| Compound | Symmetry | Case | Functional | Remark | Result |
|---|---|---|---|---|---|
| Al$_2$CuCo | #99 | - | MACE-MPA-0 (machine-learned potential) | - | second-order elastic constant C$_{11}$ 109.5 GPa; second-order elastic constant C$_{12}$ 138.2 GPa; second-order elastic constant C$_{13}$ 97.15 GPa; second-order elastic constant C$_{33}$ 251.7 GPa; second-order elastic constant C$_{44}$ 87.27 GPa |
| hcp palladium | #194 | - | GFN1-xTB (tight binding) | - | second-order elastic constant C$_{11}$ 162.3 GPa; second-order elastic constant C$_{12}$ 163.4 GPa; second-order elastic constant C$_{13}$ 125.7 GPa; second-order elastic constant C$_{33}$ 196.7 GPa; second-order elastic constant C$_{44}$ 19.66 GPa |
| fcc Sb | Fm-3m | - | MACE-MPA-0 (machine-learned potential) | - | second-order elastic constant C$_{11}$ 56.57 GPa; second-order elastic constant C$_{12}$ 71.78 GPa; second-order elastic constant C$_{44}$ 17.66 GPa |
| AsS | Fm-3m | - | PBE | - | second-order elastic constant C$_{11}$ 117.5 GPa; second-order elastic constant C$_{12}$ 53.78 GPa; second-order elastic constant C$_{44}$ -3.38 GPa |
| Sc$_2$O$_3$ (scandium oxide) | #166 | same cell size and shape as V$_2$O$_3$ | PBEsol | - | second-order elastic constant C$_{11}$ 58.58 GPa; second-order elastic constant C$_{12}$ -8.23 GPa; second-order elastic constant C$_{13}$ -4.32 GPa; second-order elastic constant C$_{33}$ 33.92 GPa; second-order elastic constant C$_{44}$ -14.77 GPa |
| ZrNbO$_4$ | #115 | - | MACE-MPA-0 (machine-learned potential) | - | second-order elastic constant C$_{11}$ 314.8 GPa; second-order elastic constant C$_{12}$ 225.0 GPa; second-order elastic constant C$_{13}$ 83.52 GPa; second-order elastic constant C$_{33}$ 280.5 GPa; second-order elastic constant C$_{44}$ -35.85 GPa |
| Ge$_3$C | #164 | - | GFN1-xTB (tight binding) | - | second-order elastic constant C$_{11}$ 79.81 GPa; second-order elastic constant C$_{12}$ 42.40 GPa; second-order elastic constant C$_{13}$ 30.17 GPa; second-order elastic constant C$_{33}$ 163.9 GPa; second-order elastic constant C$_{44}$ 17.15 GPa |
| Ba2OTe | P3m1 | - | PBE | doubtful: the cell is unstable against strain in DFT | second-order elastic constant C$_{11}$ 21.55 GPa; second-order elastic constant C$_{12}$ 21.70 GPa; second-order elastic constant C$_{13}$ 21.52 GPa; second-order elastic constant C$_{33}$ 63.05 GPa; second-order elastic constant C$_{44}$ -9.09 GPa |